First-principles data

| Formula | Case | Theory | Remark | Result |
|---|---|---|---|---|
| the reaction Al(CH3CH(CH2)CH3)3Cl* + Rh(PF3)2* → Al(CH3CH(CH2)CH3)2Cl* + Rh(CH3CH(CH2)CH3)(PF3)2* on Al/Rh-terminated RhAl(110) | - | harmonic transition-state theory on rev-vdW-DF2 | this method missed its lab check on barriers | log10 of the forward rate constant in s⁻¹ (200 °C, per site at unit coverages) 0.6; log10 of the forward rate constant in s⁻¹ (300 °C, per site at unit coverages) 2.7; log10 of the forward rate constant in s⁻¹ (400 °C, per site at unit coverages) 4.2 |
| the reaction CH4* → CH3* + H* on Ru(10-15) | - | harmonic transition-state theory on optB88-vdW//rev-vdW-DF2 | the same calculation in rev-vdW-DF2 missed its lab check on barriers | log10 of the forward rate constant in s⁻¹ (200 °C) 7.2; log10 of the forward rate constant in s⁻¹ (300 °C) 8.0; log10 of the forward rate constant in s⁻¹ (400 °C) 8.6; log10 of the backward rate constant in s⁻¹ (300 °C, per site at unit coverages) 4.3; log10 of the reaction probability per collision from the gas (300 °C) -3.2 |
| reaction Al(acac)(CH3)2* → Al(CH3)2* + acac* on Al-terminated RuAl(100) | acac: acetylacetonate | harmonic transition-state theory on RPBE//rev-vdW-DF2 | DFT didn't follow the whole path | log10 of the forward rate constant in s⁻¹ (200 °C) -2.5; log10 of the forward rate constant in s⁻¹ (300 °C) 0.6; log10 of the forward rate constant in s⁻¹ (400 °C) 2.7; log10 of the backward rate constant in s⁻¹ (300 °C, per site at unit coverages) 10.8; log10 of the reaction probability per collision from the gas (300 °C) -12.7 |
| the reaction CH2CH* → C2H2* + H* on Mo(110) | - | harmonic transition-state theory on r2SCAN+rVV10//rev-vdW-DF2 | the same calculation in rev-vdW-DF2 missed its lab check on barriers; the saddle is mainly another motion than the bond's breaking | log10 of the forward rate constant in s⁻¹ (200 °C) 12.5; log10 of the forward rate constant in s⁻¹ (300 °C) 12.5; log10 of the forward rate constant in s⁻¹ (400 °C) 12.5; log10 of the backward rate constant in s⁻¹ (300 °C, per site at unit coverages) 1.3 |
| the reaction CH2CHCH* → CHCHCH* + H* on Al-terminated θ-CuAl2(001) | - | harmonic transition-state theory on RPBE//rev-vdW-DF2 | - | log10 of the forward rate constant in s⁻¹ (200 °C) 2.8; log10 of the forward rate constant in s⁻¹ (300 °C) 4.5; log10 of the forward rate constant in s⁻¹ (400 °C) 5.8; log10 of the backward rate constant in s⁻¹ (300 °C, per site at unit coverages) 5.8 |
| reaction CH3CH2CH* → CH3CH2C* + H* on Si-terminated ZrSi2(021) (axes c < a < b) | - | harmonic transition-state theory on rev-vdW-DF2 | this method missed its lab check on barriers | log10 of the forward rate constant in s⁻¹ (200 °C) 6.5; log10 of the forward rate constant in s⁻¹ (300 °C) 7.6; log10 of the forward rate constant in s⁻¹ (400 °C) 8.4; log10 of the backward rate constant in s⁻¹ (300 °C, per site at unit coverages) 4.2 |
| the reaction OSiO* → SiO* + O* on Si-terminated TaSi2(10-12) | - | harmonic transition-state theory on r2SCAN+rVV10//rev-vdW-DF2 | the same calculation in rev-vdW-DF2 missed its lab check on barriers | log10 of the forward rate constant in s⁻¹ (200 °C) 7.5; log10 of the forward rate constant in s⁻¹ (300 °C) 8.5; log10 of the forward rate constant in s⁻¹ (400 °C) 9.1 |
| dissociation of adsorbed CH$_{2}$NH into adsorbed CHNH and H on the Co/Si-terminated CoSi(100) surface | - | harmonic transition-state theory on optB88-vdW//rev-vdW-DF2 | the same calculation in rev-vdW-DF2 missed its lab check on barriers | log10 of the forward rate constant in s⁻¹ (200 °C) 6.0; log10 of the forward rate constant in s⁻¹ (300 °C) 7.3; log10 of the forward rate constant in s⁻¹ (400 °C) 8.2; log10 of the backward rate constant in s⁻¹ (300 °C, per site at unit coverages) 10.3; log10 of the reaction probability per collision from the gas (300 °C) 0.0 |
| the reaction CpH* → (Cp)* + H* on Si-terminated Mo3Si(110) | - | harmonic transition-state theory on rev-vdW-DF2 | this method missed its lab check on barriers | log10 of the forward rate constant in s⁻¹ (200 °C) 6.5; log10 of the forward rate constant in s⁻¹ (300 °C) 7.8; log10 of the forward rate constant in s⁻¹ (400 °C) 8.8; log10 of the backward rate constant in s⁻¹ (300 °C, per site at unit coverages) 9.5; log10 of the reaction probability per collision from the gas (300 °C) -0.1 |
| the reaction Al(N(CH3)3)* → Al* + N(CH3)3* on Al/Co-terminated CoAl(110) | - | harmonic transition-state theory on r2SCAN+rVV10//rev-vdW-DF2 | the same calculation in rev-vdW-DF2 missed its lab check on barriers; the slab's lower magnetic state isn't used | log10 of the forward rate constant in s⁻¹ (200 °C) 0.0; log10 of the forward rate constant in s⁻¹ (300 °C) 2.4; log10 of the forward rate constant in s⁻¹ (400 °C) 4.0; log10 of the backward rate constant in s⁻¹ (300 °C, per site at unit coverages) 9.3 |
| splitting of chemisorbed CH$_{4}$ into adsorbed CH$_{3}$ and a hydrogen adatom on Si-terminated C54-type TiSi$_{2}$(111) | - | harmonic transition-state theory on r2SCAN+rVV10//rev-vdW-DF2 | the same calculation in rev-vdW-DF2 missed its lab check on barriers | log10 of the forward rate constant in s⁻¹ (200 °C) -4.4; log10 of the forward rate constant in s⁻¹ (300 °C) -2.0; log10 of the forward rate constant in s⁻¹ (400 °C) -0.3; log10 of the backward rate constant in s⁻¹ (300 °C, per site at unit coverages) 1.1; log10 of the reaction probability per collision from the gas (300 °C) -13.4 |
| the reaction (CH3)3CNH2* → CH3C(CH2)(CH3)NH2* + H* on Mo/N-terminated β-Mo2N(001) | - | harmonic transition-state theory on RPBE//rev-vdW-DF2 | - | log10 of the forward rate constant in s⁻¹ (200 °C) 4.0; log10 of the forward rate constant in s⁻¹ (300 °C) 5.5; log10 of the forward rate constant in s⁻¹ (400 °C) 6.5; log10 of the backward rate constant in s⁻¹ (300 °C, per site at unit coverages) 5.6; log10 of the reaction probability per collision from the gas (300 °C) -8.4 |
| reaction RhCp(CO)2* → Rh(cyclo[CCHCHCHCH])(CO)2* + H* on Si-terminated MnP-type RhSi(011) (axes b < a < c) | - | harmonic transition-state theory on rev-vdW-DF2 | this method missed its lab check on barriers | log10 of the forward rate constant in s⁻¹ (200 °C) -1.1; log10 of the forward rate constant in s⁻¹ (300 °C) 1.3; log10 of the forward rate constant in s⁻¹ (400 °C) 3.0; log10 of the backward rate constant in s⁻¹ (300 °C, per site at unit coverages) -2.9; log10 of the reaction probability per collision from the gas (300 °C) -0.4 |
| CH$_{3}$N(CH$_{2}$)CH$_{2}$CN(CH$_{3}$)CH$_{3}$* → CH$_{3}$N(CH)CH$_{2}$CN(CH$_{3}$)CH$_{3}$* + H* on Ni(111) | - | harmonic transition-state theory on RPBE//rev-vdW-DF2 | - | log10 of the forward rate constant in s⁻¹ (200 °C) 6.6; log10 of the forward rate constant in s⁻¹ (300 °C) 7.7; log10 of the forward rate constant in s⁻¹ (400 °C) 8.5; log10 of the backward rate constant in s⁻¹ (300 °C, per site at unit coverages) 8.0 |
| the reaction Ti(CH3CH(CH2)CH3)(N(CH3)2)2Cl* → Ti(N(CH3)2)2Cl* + CH3CH(CH2)CH3* on Al-terminated γ-TiAl(110) | - | harmonic transition-state theory on rev-vdW-DF2 | this method missed its lab check on barriers; the program warned about an electronic state | log10 of the forward rate constant in s⁻¹ (200 °C) 8.7; log10 of the forward rate constant in s⁻¹ (300 °C) 9.5; log10 of the forward rate constant in s⁻¹ (400 °C) 10.1; log10 of the backward rate constant in s⁻¹ (300 °C, per site at unit coverages) 4.5 |
| B–O bond scission of BO* to B* + O* over the Al/Ni termination of NiAl(110) | - | harmonic transition-state theory on rev-vdW-DF2 | this method missed its lab check on barriers; the barrier may be too low, as DFT didn't follow the whole path | log10 of the forward rate constant in s⁻¹ (200 °C) -2.6; log10 of the forward rate constant in s⁻¹ (300 °C) 0.0; log10 of the forward rate constant in s⁻¹ (400 °C) 1.8; log10 of the backward rate constant in s⁻¹ (300 °C, per site at unit coverages) 6.7 |